Computed values

Formula & Symmetry & Theory & Remark & Harmonic mean of the directional hole effective masses [m₀] \\
\hline
AlNbO4 & F-43m & GGA-PBEsol & doubtful & 2.319 \\
AlInS5Te & P1 & GGA-PBEsol & doubtful & 1.641 \\
BaOSeZn & P63mc & r2SCAN+D3(BJ) & - & 0.464 \\
Cd2Cl3Br & Pmm2 & MGGAC & - & 0.955 \\
K2GaYO4 & P2/m & HISS+SOC & doubtful & 1.126 \\
CaSn2Te3 & P-3m1 & GLLB-SC & - & 0.169 \\
BiCl2LaO2 & P4mm & HSE & doubtful & 1.466 \\
ZrRhP & F-43m & mBJ & - & 0.364 \\